Calculated properties

Within GGA-PBE, MnRe3Ni8In4 (space group Pm-3m, No. 221) (remark: doubtful: the cell and its end members may not have kept one structure) is found to have a ΔE_mix vs. Fm-3m MnNi2In and Fm-3m ReNi2In of -20.10 meV/atom.